We ran PBEsol with the coupling to phonons on RhCd2 (P4/mmm) and found that its electronic heat capacity coefficient γel is 2.62 mJ/(mol K²). When Li₂BaSrBi₂ (P-3m1) is calculated with r²SCAN, the clamped-ion permittivity ε∞ computed with the r2SCAN functional is 9.94. We ran HSE06 on Ba₂B₃S₆I (R32) and found that its net magnetic moment μ is 0.0 Bohr magnetons per atom. When Ca₂PtIn (Fm-3m) is calculated with r²SCAN, the mean atomic volume is 24 Å3/atom.